{"formula": "Ga2Al5N7", "sg": "No. 44", "case": "As dopant on a N site (site 1 of 4), with 14.3% arsenic", "xc": "DFT-HSE06", "calculated E_gap (HOMO-LUMO) [eV]": 0.000}
{"formula": "AlVO4", "sg": "No. 30", "case": "neutral Al on the vanadium site, supercell of 24 atoms", "xc": "LDA+U", "calculated E_gap (HOMO-LUMO) [eV]": 0.000}
{"formula": "ordered Mg0.5Cd0.5S0.75Se0.25", "sg": "No. 8", "case": "neutral interstitial Mg, supercell of 32 atoms", "xc": "TPSSh", "calculated E_gap (HOMO-LUMO) [eV]": 1.180}
{"formula": "Ti3InN", "sg": "Pm-3m", "case": "Sn substituting for Ti, 16.7% Sn", "xc": "DFT-r2SCAN", "calculated E_gap (HOMO-LUMO) [eV]": 0.000}
{"formula": "pilsenite (Bi4Te3)", "xc": "HISS", "calculated E_gap (HOMO-LUMO) [eV]": 0.000}
{"formula": "Ga7P3As2Sb2", "sg": "No. 8", "case": "C dopant on a P site (site 1 of 3), 1-in-9 replacement", "xc": "DFT-PBEsol", "calculated E_gap (HOMO-LUMO) [eV]": 0.000}
{"formula": "RuAl2", "sg": "I4/mmm", "xc": "MS0", "calculated E_gap (HOMO-LUMO) [eV]": 0.041}
{"formula": "ordered Ga0.125Al0.875N", "sg": "No. 38", "case": "neutral Ga monovacancy, supercell of 64 atoms", "xc": "DFT-HSE06", "calculated E_gap (HOMO-LUMO) [eV]": 0.000}